DFT results

According to rev-vdW-DF2//r²SCAN+rVV10, the reaction HF(g) → F(surface) + 1/2 H2(g) on cubic TaN(100) + 5.2 F/nm² (adsorbed on the bare surface) (0.77 nm² supercell) (remark: not checked against measurements; r2SCAN+rVV10's magnetism here may be an artefact; the starting surface has a lower form) has a mean reaction energy (from zero up to this coverage) of -1.82 eV.
According to r²SCAN on r²SCAN+rVV10 geometries, a surface Mo atom (bonded to H and 10 Mo, and to C of the adsorbate; level with the adsorbate-free surface's top heavy atom) beside intact adsorbed MgCp2 on clean Mo(110) surface (surface coverage 0.89 nm⁻²) (remark: partly dissociated, with a bond stretched by over 18%) has a Bader charge of Mo (ground state) of 0.14 e and a Bader charge of Mo (with the core hole, counting its charge) of -0.32 e.